{"formula": "Al2La3Ca", "sg": "#26", "xc": "DFT-r2SCAN", "resistivity–mean free path product along the worst axis [×10⁻¹⁶ Ω m²]": 43.3, "spin polarization of the current [%]": 8}
{"formula": "PuBi2YO8", "sg": "#12", "xc": "DFT-r2SCAN", "magnitude of the Pu spin magnetic moment with spin-orbit coupling [μ_B]": 0.95}
{"formula": "Zn5Ag4Rh", "sg": "#123", "xc": "DFT-r2SCAN", "elastic stiffness constant C11 [GPa]": 157, "elastic stiffness constant C12 [GPa]": 95.7, "elastic stiffness constant C13 [GPa]": 107, "elastic stiffness constant C33 [GPa]": 124, "elastic stiffness constant C44 [GPa]": 68.7, "elastic stiffness constant C66 [GPa]": 60.3}
{"formula": "Al8ZnRh2", "sg": "#12", "xc": "DFT-r2SCAN", "elastic stiffness constant C44 [GPa]": 60.1, "elastic stiffness constant C55 [GPa]": 78.5, "elastic stiffness constant C66 [GPa]": 51.8, "elastic stiffness constant C15 [GPa]": 6.9, "elastic stiffness constant C25 [GPa]": -7.0, "elastic stiffness constant C35 [GPa]": 6.1}